{"formula": "AgBa2Cu2NaO4", "sg": "P-1, triclinic", "xc": "GGA-PBE", "shear modulus (VRH average) [GPa]": 14.69, "Young's modulus E in the Hill approximation [GPa]": 39.46, "ω_max(Γ) of the simulation cell [cm-1]": 581.0, "Poisson's ratio (Hill)": 0.343, "polycrystalline longitudinal sound velocity [km s⁻¹]": 3.424, "polycrystalline shear wave velocity [km s⁻¹]": 1.674}
{"formula": "Cd3S3Se2Zn2", "sg": "R3m, rhombohedral", "xc": "PET-MAD-S 1.6+D3(BJ) (machine-learned potential)", "shear modulus (VRH average) [GPa]": 19.38, "Young's modulus E in the Hill approximation [GPa]": 52.54, "C11 [GPa]": 88.77, "C12 [GPa]": 44.48, "C13 [GPa]": 43.21, "C33 [GPa]": 109.0}
{"formula": "AgBi2I8Li", "sg": "C2/m, monoclinic", "xc": "PET-MAD-S 1.6+D3(BJ) (machine-learned potential)", "shear modulus (VRH average) [GPa]": 7.57, "Young's modulus E in the Hill approximation [GPa]": 19.39, "ω_max(Γ) of the simulation cell [cm-1]": 208.4, "Poisson's ratio (Hill)": 0.280, "polycrystalline longitudinal sound velocity [km s⁻¹]": 2.078, "polycrystalline shear wave velocity [km s⁻¹]": 1.148}
{"formula": "BaO5Sr4", "sg": "Immm, orthorhombic", "xc": "rigid-ion Morse (force field)", "shear modulus (VRH average) [GPa]": 38.19, "Young's modulus E in the Hill approximation [GPa]": 97.10, "Poisson's ratio (Hill)": 0.271, "polycrystalline longitudinal sound velocity [km s⁻¹]": 4.788, "polycrystalline shear wave velocity [km s⁻¹]": 2.683, "Debye characteristic temperature from elastic data [K]": 340.7}
{"formula": "B2 cobalt monoaluminide", "sg": "Pm-3m, cubic", "xc": "PET-OMat-S (machine-learned potential)", "shear modulus (VRH average) [GPa]": 101.8, "Young's modulus E in the Hill approximation [GPa]": 256.0, "C11 [GPa]": 260.2, "C12 [GPa]": 133.9, "C44 [GPa]": 140.2, "lab value": "Young's modulus = 294 GPa (B2)"}
{"formula": "AgBiPI", "sg": "R3m", "xc": "GGA-PBEsol", "shear modulus (VRH average) [GPa]": 12.37, "Young's modulus E in the Hill approximation [GPa]": 34.51, "C11 [GPa]": 82.40, "C12 [GPa]": 42.13, "C13 [GPa]": 45.21, "C33 [GPa]": 63.80}
{"formula": "Li2NbO6Ta", "sg": "R3, rhombohedral", "xc": "MACE-MPA-0+D3(BJ) (machine-learned potential)", "shear modulus (VRH average) [GPa]": 76.27, "Young's modulus E in the Hill approximation [GPa]": 188.6, "mixing energy relative to LiNbO3 and LiTaO3 in the R3c structure [meV per atom]": -6.311, "Poisson's ratio (Hill)": 0.236, "polycrystalline longitudinal sound velocity [km s⁻¹]": 6.076, "polycrystalline shear wave velocity [km s⁻¹]": 3.571}
{"formula": "Au7Cs2Rb2Sn2", "sg": "R3m, rhombohedral", "xc": "PET-OMat-S (machine-learned potential)", "shear modulus (VRH average) [GPa]": 10.41, "Young's modulus E in the Hill approximation [GPa]": 28.21, "ω_max(Γ) of the simulation cell [cm-1]": 166.2, "mixing energy relative to Cs4Au7Sn2 and Rb4Au7Sn2 in the R-3m structure [meV per atom]": 0.806, "Poisson's ratio (Hill)": 0.355, "polycrystalline longitudinal sound velocity [km s⁻¹]": 2.392}
{"formula": "HfN2Zr", "sg": "C2/m, monoclinic", "xc": "PET-OMAD-S (machine-learned potential)", "shear modulus (VRH average) [GPa]": 142.4, "Young's modulus E in the Hill approximation [GPa]": 359.9, "Poisson's ratio (Hill)": 0.263}
{"formula": "AlAs6Ga6InP2", "sg": "Cm, monoclinic", "xc": "GFN1-xTB (tight binding)", "shear modulus (VRH average) [GPa]": 27.98, "Young's modulus E in the Hill approximation [GPa]": 73.01, "ω_max(Γ) of the simulation cell [cm-1]": 366.6}
{"formula": "Ir2GeSi", "sg": "P21", "xc": "SevenNet-l3i5 (machine-learned potential)", "shear modulus (VRH average) [GPa]": 30.17, "Young's modulus E in the Hill approximation [GPa]": 83.86}
{"formula": "SnSiO4", "sg": "Cmmm", "xc": "GGA-PBE", "shear modulus (VRH average) [GPa]": 121.6, "Young's modulus E in the Hill approximation [GPa]": 308.4}
{"formula": "Sn2Si3C2Ge3", "sg": "R3m", "xc": "SevenNet-l3i5 (machine-learned potential)", "remark": "doubtful: it relaxed to a cell whose proportions differ from the given one's by over 8%", "shear modulus (VRH average) [GPa]": 21.43, "Young's modulus E in the Hill approximation [GPa]": 59.24, "C11 [GPa]": 98.90, "C12 [GPa]": 57.85, "C13 [GPa]": 82.10, "C33 [GPa]": 163.5}
{"formula": "Ge4S7Se", "sg": "P3m1, trigonal", "xc": "PET-OMAD-S+D3(BJ) (machine-learned potential)", "shear modulus (VRH average) [GPa]": 27.48, "Young's modulus E in the Hill approximation [GPa]": 69.35, "C11 [GPa]": 155.4, "C12 [GPa]": 50.49, "C13 [GPa]": 19.47, "C33 [GPa]": 43.21}
{"formula": "SnSi2Ge3N8", "sg": "Pm", "xc": "PET-OMAD-S (machine-learned potential)", "shear modulus (VRH average) [GPa]": 75.74, "Young's modulus E in the Hill approximation [GPa]": 193.6, "ω_max(Γ) of the simulation cell [cm-1]": 949.1, "mixing energy relative to Si3Ge3N8 and Sn3Ge3N8 in the Pm structure [meV per atom]": 59.45}
{"formula": "L12 AgPt3", "sg": "Pm-3m", "xc": "SevenNet-l3i5 (machine-learned potential)", "shear modulus (VRH average) [GPa]": 50.08, "Young's modulus E in the Hill approximation [GPa]": 138.5, "alloy formation energy referenced to the Fm-3m phases of silver and platinum [meV per atom]": 31.46, "Poisson's ratio (Hill)": 0.382, "polycrystalline longitudinal sound velocity [km s⁻¹]": 3.836, "polycrystalline shear wave velocity [km s⁻¹]": 1.674}
{"formula": "cubic barium metatitanate", "sg": "Pm-3m, cubic", "xc": "GGA-PBEsol", "shear modulus (VRH average) [GPa]": 117.9, "Young's modulus E in the Hill approximation [GPa]": 289.4, "C11 [GPa]": 312.9, "C12 [GPa]": 109.0, "C44 [GPa]": 129.9, "Poisson's ratio (Hill)": 0.227, "lab value": "Young's modulus = 120 GPa (cubic, ceramic, above Tc), C11 = 214 GPa (cubic), C12 = 140 GPa (cubic), C44 = 119 GPa (cubic); BaTiO3 (P4mm): Poisson's ratio = 0.3 (ceramic, poled, 5.55 g/cm3); BaTiO3 (tetragonal, P4mm): shear modulus = 67 GPa (polycrystal, 293 K)"}
{"formula": "Ca2SeTe", "sg": "P4/mmm, tetragonal", "xc": "GGA-PBEsol", "shear modulus (VRH average) [GPa]": 28.99, "Young's modulus E in the Hill approximation [GPa]": 71.64, "mixing energy relative to CaTe and CaSe in the Fm-3m structure [meV per atom]": 45.20, "Poisson's ratio (Hill)": 0.236, "polycrystalline longitudinal sound velocity [km s⁻¹]": 4.475, "polycrystalline shear wave velocity [km s⁻¹]": 2.632}
{"formula": "HgS2Zn", "sg": "Cm, monoclinic", "xc": "GGA-PBEsol", "shear modulus (VRH average) [GPa]": 18.98, "Young's modulus E in the Hill approximation [GPa]": 52.23, "Poisson's ratio (Hill)": 0.376}
{"formula": "TiNiSi2", "sg": "Pmmn", "xc": "PET-OMat-S (machine-learned potential)", "shear modulus (VRH average) [GPa]": 61.22, "Young's modulus E in the Hill approximation [GPa]": 160.2, "Poisson's ratio (Hill)": 0.308, "polycrystalline longitudinal sound velocity [km s⁻¹]": 6.669, "polycrystalline shear wave velocity [km s⁻¹]": 3.513, "Debye characteristic temperature from elastic data [K]": 489.7}
{"formula": "indium mononitride (InN)", "sg": "F-43m, cubic", "xc": "GFN1-xTB (tight binding)", "shear modulus (VRH average) [GPa]": 30.68, "Young's modulus E in the Hill approximation [GPa]": 81.30, "C11 [GPa]": 110.5, "C12 [GPa]": 61.04, "C44 [GPa]": 35.45, "Poisson's ratio (Hill)": 0.325}
{"formula": "AlAsGa2InSb3", "sg": "Cm, monoclinic", "xc": "PET-OMat-S (machine-learned potential)", "shear modulus (VRH average) [GPa]": 25.69, "Young's modulus E in the Hill approximation [GPa]": 64.94, "ω_max(Γ) of the simulation cell [cm-1]": 296.4, "mixing energy relative to Ga2Al2AsSb3 and Ga2In2AsSb3 in the Cm structure [meV per atom]": 14.12, "Poisson's ratio (Hill)": 0.264, "HV (empirical estimate) [GPa]": 3.879}
{"formula": "TiCoNiSi6", "sg": "I4mm", "xc": "SevenNet-0 (machine-learned potential)", "shear modulus (VRH average) [GPa]": 39.26, "Young's modulus E in the Hill approximation [GPa]": 108.6, "C11 [GPa]": 185.6, "C12 [GPa]": 127.5, "C13 [GPa]": 136.3, "C33 [GPa]": 236.8}
{"formula": "GePt2Si", "sg": "P21/c, monoclinic", "xc": "PET-OMAD-S (machine-learned potential)", "shear modulus (VRH average) [GPa]": 58.41, "Young's modulus E in the Hill approximation [GPa]": 157.5, "Poisson's ratio (Hill)": 0.348, "polycrystalline longitudinal sound velocity [km s⁻¹]": 4.367, "polycrystalline shear wave velocity [km s⁻¹]": 2.109, "Debye characteristic temperature from elastic data [K]": 282.9}